Computed values

SiH3SiH2 adsorbed on Ni-terminated δ-Ni2Si(100) (axes b < a < c) precovered with 2.9 CH2CHCH2 per nm², 1.05 nm² cell
functional: rev-vdW-DF2
remark: this method missed its lab check on clean surfaces; the layer rearranges into a higher form than its reference, and a lower one may exist; an adsorbate has partly split
E$_{form}$ using SiH$_{4}$ gas and H$_{2}$ gas as references: -1.64 eV

N$_{2}$-adsorbed hydroxylated wurtzite ZnO(0001) slab with 5.6 bridging OH/nm², coverage 0.92 per nm², intact
functional: ωB97M-V//r²SCAN+rVV10
remark: not checked against measurements; the slab has an unscreened polarization field
ΔE$_{ads}$ (negative means binding): -0.17 eV

anatase TiO2 in I41/amd, Mn on Ti's site, charge -1, spin 2, about D2d symmetry, nucleus: Ti with 6 O at 1.92 to 2.02 Å, 3.02 Å from the atom with the most spin, mean of 4 alike
functional: r²SCAN on HSE06 geometries
remark: not checked against measurements
⁴⁷Ti quadrupolar coupling constant: -2.95 MHz

O vacancy near the interface of Hf$_{0.5}$Zr$_{0.5}$O$_{2}$/SiO$_{2}$ on Si(001), 0.1 Å into the amorphous SiO2 from interface 2, the first interface of SiO2 with Hf0.5Zr0.5O2, at a site bonded to 1 Hf + 1 Si + 1 Zr
functional: r2SCAN
remark: one site in one model; shallow levels aren't counted
ground-state charge state in the p-type limit (E$_{F}$ at the Si VBM): 2 e
stable charge q with the Fermi energy at the bottom of the Si conduction band: 0.00 e

initially bare GaN(10-10), after replacing 1.0 N per nm² by 3 F each, reaction N(surface) + 3/2 F2(g) → 3 F(surface) + 1/2 N2(g), 0.99 nm² cell
functional: RPBE//r²SCAN+rVV10
remark: not checked against measurements
coverage-averaged reaction energy, 0 → this coverage: -10.91 eV

corundum (aluminium oxide), nickel interstitial, charge -1, spin 1/2, about C1 symmetry, nucleus: Al with 5 O at 1.79 to 2.15 Å and 1 Ni at 2.18 Å, 2.18 Å from the atom with the most spin
functional: PBEsol on HSE06 geometries
remark: this charge is never the stable one
e²qQ/h of ²⁷Al: -9.96 MHz
spin density integrated over the atom's Voronoi cell: 0.020 electrons

hydroxylated monoclinic ZrO2(-111), with 4.5 bridging OH per nm², Zr atom (bonded to 4 N, and to 2 O of the surface) of intact adsorbed Zr(NMe2)4, coverage 0.75 per nm²
functional: PBEsol ΔSCF on r²SCAN+rVV10 geometries
remark: its lab check passed, but had no case like this; its calibration, in a metal, may not carry over; a bond of the surface opens; less sure for a transition metal in a compound
BE(Zr 3d5/2) relative to E$_{vac}$ of the surface prior to adsorption (single-line experimental calibration): 185.25 eV

aqueous GeCl(OH)$_{2}$-OGeH$_{3}$ + H$_{3}$PO$_{4}$ reaction (Ge–O cleavage, GeO$_{2}$ cluster model), 3 further explicit waters, etchant at 1 mol/L, associative path
functional: r²SCAN-D4/SMD//B3LYP-D4
remark: this method missed its lab check
log10 of the per-bond transition state theory rate in s⁻¹ at 25 °C in 1 M etchant: 8.0